monoclinic ScIn2S4 (C2/m, #12) was studied in DFT-LDA, where its DOS within ~0.4 eV of EF equals 0.469 states/eV per atom.

tetragonal Mg6LaCu2 (P4/mmm, #123) was studied in DFT-LDA, where its DOS within ~0.4 eV of EF equals 0.549 states/eV per atom.

Ba2GaAl4Si3 (P-4m2) was studied in r2SCAN meta-GGA (remark: doubtful), where its DOS within ~0.4 eV of EF equals 0.305 states/eV per atom.

orthorhombic Rh14SiGe (Fmm2, #42) was studied in r2SCAN meta-GGA, where its DOS within ~0.4 eV of EF equals 1.236 states/eV per atom and its Rh7Ge–Rh7Si mixing energy (Pmm2 endmembers as reference) equals -0.508 meV atom⁻¹.